Computed values

Crystal  System  Theory  Remark  Maximum total electron ionization cross section σ_max [Å²]
gaseous CF3SO3H  name: trifluoromethanesulfonic acid  binary-encounter-Bethe (BEB) theory on G0W0 levels//ωB97X-D3(BJ)  this method missed its lab check  11.8